DFT results

Calculations on a neutral Zn monovacancy (site 2 of 2) in Pd₅AgZn₄ (P4/mmm) (supercell size: 40 atoms, reference: pure elements) with r2SCAN yield a defect formation energy of 1.8 eV.
With HSE06, we obtain for neutral antisite La on the Zn sublattice in LaZnGa₃ (P-1) (supercell size: 30 atoms, reference: pure elements) (remark: doubtful: it includes the strain energy of another functional's geometry) a defect formation energy of 0.4 eV.
Calculations on a neutral S monovacancy (site 1 of 3) in platinum sesquisulfide (R-3m) (supercell of 30 atoms, under sulfur-rich conditions) with r²SCAN+D3(BJ) yield a defect formation energy of 2.3 eV.
With HSE06, we obtain for a neutral Mg vacancy (next to 4 S) in Mg2Cd2S3Se (Cm) (32-atom cell, from the pure elements) (remark: doubtful: it includes the strain energy of another functional's geometry) a defect formation energy of 6.4 eV.
With HSE06, we obtain for a neutral native O interstitial in CaV₄O₈ (P1) (supercell size: 26 atoms, reference: pure elements) (remark: doubtful: it includes the strain energy of another functional's geometry) a defect formation energy of -0.3 eV.
Calculations on a neutral Pd vacancy (14-fold site) in Zr3Pd2Zn (P4mm) (24-atom cell, from the pure elements) with PET-OMAD-S (machine-learned potential) yield a defect formation energy of 2.2 eV.
Calculations on neutral antisite Ge on the In sublattice in Ge₂BiInTe₅ (P3m1) (supercell size: 36 atoms, reference: pure elements) with MACE-MPA-0 (machine-learned potential) (remark: doubtful: it includes the strain energy of another functional's geometry) yield a defect formation energy of 0.3 eV.
Calculations on a neutral Mg monovacancy in ordered Mg₀.₂₅Cd₀.₂₅Zn₀.₅O (Pmm2) (supercell size: 32 atoms, reference: pure elements) with vdW-DF-cx (remark: doubtful: it includes the strain energy of another functional's geometry) yield a defect formation energy of 8.5 eV.
Calculations on a neutral Se vacancy (site 1 of 3) in Mg3Zn5S5Se3 (P3m1) (64-atom cell, from the pure elements) with r²SCAN+SOC (remark: doubtful: it includes the strain energy of another functional's geometry) yield a defect formation energy of 3.8 eV.
With r2SCAN, we obtain for a neutral N-on-C antisite in Zr7C2N5 (P-1) (28-atom cell, from the pure elements) a defect formation energy of -1.6 eV.
With LDA, we obtain for a neutral native Rh interstitial in CsRhSe₂ (P-3m1) (supercell size: 36 atoms, reference: pure elements) (remark: doubtful: it includes the strain energy of another functional's geometry) a defect formation energy of 2.1 eV.
Calculations on a neutral Te monovacancy (6-fold site) in a sheet of ScTe₃ (supercell of 32 atoms, under scandium-rich conditions) with r2SCAN (remark: doubtful) yield a defect formation energy of -1.0 eV.
Calculations on a neutral N interstitial defect in Ti₁₁Sb₅ (C2) (supercell of 32 atoms, under antimony-rich conditions) with optB88-vdW (remark: doubtful: it includes the strain energy of another functional's geometry) yield a defect formation energy of -2.3 eV.
Calculations on a neutral native As interstitial in InAl₅As₆ (C2) (supercell size: 48 atoms, reference: pure elements) with PBEsol yield a defect formation energy of 2.9 eV.
With PBEsol, we obtain for a neutral Cu interstitial defect in ordered InP₀.₃₇₅As₀.₅Sb₀.₁₂₅ (R3m) (supercell size: 48 atoms, reference: pure elements) a defect formation energy of 1.5 eV.
Calculations on a neutral H monovacancy (site 2 of 2) in HfTeH₂ (R3m) (supercell size: 64 atoms, reference: pure elements) with LDA (remark: doubtful: it includes the strain energy of another functional's geometry) yield a defect formation energy of 0.5 eV.